DFT results

DFT (PBEsol) run on α-cristobalite SiO2(101) with 4.9 OCH3 per nm², band of the Si-O stretch of O bonded to C and Si (mixed with the O-C stretch of CH3 bonded to O; motion of the slab's own bonds; 8 modes per cell), 1.6 nm² cell finished: mean length of the bonds involved in the stretch = 1.627 Å